Q: What does r²SCAN give for Hf2La3O4N3 in Imm2?
A: The dNN(Hf–O) is 2.03 angstrom, the dNN(Hf–N) is 2.10 angstrom, the dNN(La–O) is 2.29 angstrom and the dNN(La–N) is 2.48 angstrom.

Q: What does r²SCAN+rVV10 give for C21H16O2S in P1?
A: The effective hole mass along a direction 18 degrees from the crystallographic b axis is 20 m_e and the hole eff. mass (28° from bc-plane normal) is 35 m_e.

Q: What does r²SCAN+rVV10 shifted to the HSE06 gap give for Rb2Ba3US6 in C2/m?
A: The direct absorption edge (α = 1 μm⁻¹) is 3.04 eV, the calculated absorption threshold measured from the band-gap energy is 0.23 eV, the direct absorption edge (α = 10 μm⁻¹) is 4.29 eV, the direct-transition absorption coefficient α(589 nm) is 0.00 per μm and the maximum theoretical PV efficiency for a 0.5-micrometer-thick absorber (direct absorption only) is 3.0 %.

Q: What does r²SCAN give for Tm4Ni13C4 in Cmmm?
A: The volume-normalised absorption cross-section of a small spherical particle in water over 400–700 nm is 18 μm²/μm³ and the volume-normalised absorption cross-section of a small spherical particle in water over 700–1350 nm is 5.8 μm²/μm³.

Q: What does r²SCAN+rVV10 give for Ta2NiTeSe4 in Cmcm?
A: The dNN(Ni–Se) is 2.33 angstrom, the dNN(Ni–Te) is 2.51 angstrom and the dNN(Ta–Se) is 2.55 angstrom.

Q: What does r²SCAN+rVV10 give for ThNa3Br7 in Cm?
A: The me* along b is 43 m_e.

Task: estimate the r²SCAN result for AuSrP in P63/mmc.
Answer: shear modulus 41.9 GPa, elastic modulus (E) 105 GPa, ν 0.25, density 7.55 g/cm³, bulk modulus B 67.7 GPa and AU 0.34

Task: estimate the r²SCAN result for Ba5(PO4)3F in P63/m.
Answer: Vzz at the P nucleus 0.29 ×10²¹ V/m², ηQ(P) 0.06, Vzz at the F nucleus 0.118 ×10²¹ V/m² and ηQ(F) 0.00

Task: estimate the r²SCAN shifted to the HSE06 gap result for BaB2TeO6 in R-3.
Answer: direct absorption edge (α = 1 μm⁻¹) 3.83 eV, calculated absorption threshold measured from the band-gap energy 0.00 eV, direct absorption edge (α = 10 μm⁻¹) 4.00 eV, direct-transition absorption coefficient α(589 nm) 0.00 per μm and maximum theoretical PV efficiency for a 0.5-micrometer-thick absorber (direct absorption only) 0.2 %

Q: What does r²SCAN+U give for V2CrSr3O9 in P-3m1?
A: The maximum ρλ over the transport axes is 50.6 ×10⁻¹⁶ Ω m² and the spin polarization P of the electric current is -100 %.

Task: estimate the r²SCAN result for Rh2Co3 in C2/m.
Answer: orbital-resolved DOS at EF for Co 3d (eV⁻¹ per Co atom) 0.83 and orbital-resolved DOS at EF for Rh 4d (eV⁻¹ per Rh atom) 0.67

Task: estimate the r²SCAN result for Zr2AsPS2 in Imm2.
Answer: perceptual lightness L* 72, colour parameter a* -4, b* value 0.00 and C* value in CIELAB color space 4